Crystal, Space group, Case, Method, Remark, Result
monoclinic HfO₂(001) film on an amorphous SiO₂ substrate, -, "O atom (bonded to 1 H at 0.96 Å, 1 Si at 1.83 Å and 1 Hf at 2.19 Å; bonded to the added H; 0.7 Å into the amorphous SiO2 from the interface) at interstitial H (charge +1; 1.5 Å into the amorphous SiO2 from the interface) in a stack", HSE06 ΔSCF, atoms' shifts narrowly missed their lab check; one small model of the interface; includes this model's interface dipole, O 1s XPS chemical shift from the mean line inside the monoclinic HfO₂ layer of the defect-free stack 2.40 eV
clean Ru(0001) surface, -, "reaction Ru(EtCp)(NC4H4) → C11H12NRu* + H* (by C-H scission; Ru(EtCp)(NC4H4) = (ethylcyclopentadienyl)(pyrrolyl)ruthenium) at a full inhibitor layer of bis(dimethylamino)dimethylsilane (bound by SiMe2(NMe2)2 → SiC6H17N2* + ½ H2; 1.9 per nm²), slab cell with a surface area of 1.57 nm²", optB88-vdW//r²SCAN+rVV10, not checked against measurements; an unconfirmed saddle, "apparent barrier (transition state vs. separated reactants) 0.80 eV; activation energy from the adsorbed state 1.69 eV; change in transition-state energy on inhibition, inhibited minus uninhibited, most favourable site on each surface 3.73 eV"
hydrogen-passivated silicon (110) surface, -, "neutral Sb atom on Si's site, lateral cell size 1.25 nm²", r²SCAN+rVV10, -, "change in the cell's outward dipole (with Sb in the top atomic layer, from the slab with Sb in the sixth atomic layer) 0.49 e Å; change in the cell's outward dipole (with Sb in the second atomic layer, from the slab with Sb in the sixth atomic layer) 0.38 e Å; change in the cell's outward dipole (with Sb in the third atomic layer, from the slab with Sb in the sixth atomic layer) 0.25 e Å; change in the cell's outward dipole (with Sb in the fourth atomic layer, from the slab with Sb in the sixth atomic layer) 0.15 e Å; change in the cell's outward dipole (with Sb in the top atomic layer, without that site's H, from the slab with Sb in the sixth atomic layer) 0.06 e Å"
triclinic HfZrO₄, P1̄, "In at the Hf position, alloy with an ordered atomic arrangement", DD-RSH-CAM, this method missed its lab check, (3+/2+) thermodynamic transition level above the valence band edge 0.43 eV; (3+/2+) thermodynamic transition level below the conduction band edge 6.08 eV; (2+/1+) thermodynamic transition level above the valence band edge 1.28 eV; (2+/1+) thermodynamic transition level below the conduction band edge 5.24 eV; (1+/1−) thermodynamic transition level above the valence band edge 1.60 eV; (1+/1−) thermodynamic transition level below the conduction band edge 4.92 eV
gaseous MoCl(CO)4, -, name: tetracarbonylchloromolybdenum, ωB97M-V//ωB97X-D3(BJ), a ground state's spin is unsure, energy change of the cation on relaxation from the neutral geometry -0.46 eV
tetragonal Al₃Zr, I4/mmm, "Zr-site vacancy, Al3Zr-type structure", DFT (r2SCAN), -, relaxation volume V_rel calculated with a supercell of 128 lattice sites -5.8 Å³
amorphous Si₃N₄ with surface densities of 4.3 NH₂ and 4.3 NH per nm², -, "reaction N-H* + MoCl5 → N-MoCl4* + HCl at a full inhibitor layer of 1,2-ethanedithiol (bound by ethanedithiol + NH2* → C2H5S2* + NH3; 3.4 per nm²), less one molecule per cell,, slab cell with a surface area of 1.16 nm²", r²SCAN+rVV10, not checked against measurements; its edge-sharing tetrahedra may be unusually reactive; one patch of a glass that a learned potential made; the reference layer relaxed to a lower form; the separated products may be too high; the slab has a lower form, "ΔE, separated reactants → separated products 0.03 eV"
wurtzite GaN, -, "complex of O at the N position and a Ga-site vacancy, charge -2, Cs symmetry, local vibrational mode: the only one, in a phonon gap", DFT (r2SCAN), "its lab check passed, but had no case like this", harmonic frequency ω 357 cm-1